Simulation summary

cubic CoCr2 (space group Fd-3m, #227), same cell size and shape as Cr2Ru / OFR2 / magnetic moment: 0.3 μB per atom